DFT results

Task: estimate the HSE06 (partly with r2SCAN force constants) + T-matrix and Boltzmann transport result for the point defect Nb$_{Zn}$ in zinc indium gallium oxide (ZnInGaO$_{4}$) (space group R3m) (ordered structure, charge state +3, phonon-carrier scattering neglected, directionally averaged) (remark: the same calculation in r2SCAN missed its lab check on dopants that give free carriers; the defect's scattering is probably a little low; the real, disordered material conducts heat much less well).
Answer: threshold defect concentration (lowering the lattice thermal conductivity at 300 K by 10%) 1.8e+19 cm⁻³ and threshold defect concentration (lowering the lattice thermal conductivity at 300 K by 50%) 4.4e+20 cm⁻³

Q: What does RPBE at r2SCAN's lattice give for Au on Si's site next to interstitial Li in diamond cubic Si (space group Fd-3m) (charge -2, C3v symmetry)?
A: The bond length Li-Au (at the defect, 64-site cell, one k-point) is 2.428 Å.